Calculations on Cu4PtNi2Al (space group R-3m) with MACE-MPA-0 (machine-learned potential) yield an average volume per atom of 12.4 Å^3/atom.